Simulation summary

compound	space group	case	theory	remark	isotropic ¹¹⁵In hyperfine coupling a [MHz]	axial ¹¹⁵In hyperfine coupling b (A∥ = a + 2b) [MHz]
bixbyite In₂O₃	-	Mo substituting for In neighboring F at an interstitial site, charge +1, spin 1/2, on the In site with 6 O at a mean 2.19 Å, about C1 symmetry, nucleus: In with 6 O at 2.16 to 2.25 Å, 3.42 Å from the atom with the most spin	r2SCAN on HSE06 geometries	the isotropic part lacks core polarization	189	2.19
zinc-blende InP	F-43m	Si on P's site, charge 0, spin 1/2, about Cs symmetry, nucleus: In with 3 P at 2.54 to 2.56 Å and 1 Si at 2.65 Å, 2.65 Å from the atom with the most spin	PBEsol on HSE06 geometries	sensitive to the k-mesh; rough, as it's sensitive to the k-mesh; the isotropic part lacks core polarization	45.9	31.4